According to DFT (r2SCAN), a S<sub>P</sub> center (next to 1 Al and 3 In) in Al<sub>5</sub>As<sub>5</sub>In<sub>2</sub>P<sub>2</sub> [No. 160] (25% S-doped) has an a of 4.054 Å, a length of lattice vector c of 70.60 Å, a mean distance between the dopant and its 4 nearest neighbours of 2.596 Å and a relative change in volume per atom of 1.036 %.

According to TASK, ClSbTe [No. 156] has a CBM effective mass of 0.22 m_e.